DFT results

Compound; Space group; Case; Theory; Remark; γ_surf [J m-2]
rhombohedral MgCu5; R32; (10-10) slab, 3.9-Å-thick slab; HSE06; doubtful: it includes the strain energy of another functional's geometry; 1.3
monoclinic Ag2SiTe3; P21/c; (010) slab, 10.9-Å-thick slab; r2SCAN; -; 0.2
Ti6In2N; Fm-3m; (111) surface, 9.5 Å film; PBEsol; -; 1.9
hexagonal Hf6NiSe2; P-62m; (10-10) slab, 19.0-Å-thick slab; PBEsol; -; 1.4
rhombohedral VMoF6; R-3; (10-10) slab, 4.5-Å-thick slab; r2SCAN; -; 0.6
trigonal CaBi2O6; P-31m; (11-20) slab, 5.5-Å-thick slab; LDA; doubtful: it includes the strain energy of another functional's geometry; 1.2
hexagonal CaSb; P63/mmc; (10-10) slab, 8.2-Å-thick slab; LDA; doubtful: the cells may differ in a second way, such as a distortion that only some of them made, so their differences needn't come from the stated change; 0.6
Pt3Cu4; C2/m; (100) surface, 15.6 Å film; HSE06; doubtful: it includes the strain energy of another functional's geometry; 1.6
vacancy-ordered double perovskite cesium hexachlorotellurate; -; (111) slab, 18.1-Å-thick slab; SCAN; doubtful: it includes the strain energy of another functional's geometry; 0.1
tetragonal PuOF (plutonium(III) oxyfluoride); P4/nmm; (100) slab, 9.8-Å-thick slab; SevenNet-0 (machine-learned potential); -; 0.7
rhombohedral CsPbAs; R3m; (010) slab, 15.3-Å-thick slab; HSE06; -; 0.3
trigonal Hf2CN4; P-3m1; (11-20) slab, 8.8-Å-thick slab; SevenNet-0 (machine-learned potential); -; 1.2
Rb3O4F; I4/mmm; (100) surface, 10.1 Å film; HSEsol; doubtful: it includes the strain energy of another functional's geometry; 0.2
Ga8Sn; I4/mmm; (110) surface, 6.1 Å film; r2SCAN; -; 0.5
orthorhombic LaMn2SiN; Cmcm; (100) slab, 3.8-Å-thick slab; r2SCAN; "not the ground state; doubtful: it includes the strain energy of another functional's geometry"; 1.5
rhombohedral Ta4Mo3; R3m; (11-20) slab, 9.1-Å-thick slab; PBEsol; -; 2.9
rhombohedral Zr2TiVN4; R3m; (11-20) slab, 7.7-Å-thick slab; PET-OMAD-S (machine-learned potential); -; 2.6
rhombohedral CaCu2Al; R-3m; (11-20) slab, 12.6-Å-thick slab; r2SCAN; -; 1.3
orthorhombic CaRhZn; Pnma; (010) slab, 8.7-Å-thick slab; PBEsol; -; 1.1
orthorhombic Zr4N; Cmce; (110) slab, 11.1-Å-thick slab; HSE06; doubtful: it includes the strain energy of another functional's geometry; 2.4
tetragonal Cs2CaF4; I4/mmm; (001) slab, 22.1-Å-thick slab; PBEsol; -; 0.1
cubic ordered Ta0.5Nb0.5W; Fm-3m; (110) slab, 4.5-Å-thick slab; HSE06; doubtful: it includes the strain energy of another functional's geometry; 3.2
SrMg5P4; P-3m1; (11-20) surface, 8.4 Å film; r2SCAN; -; 0.9
orthorhombic FrNa2P; Pmmn; (100) slab, 5.0-Å-thick slab; PBEsol; -; 0.3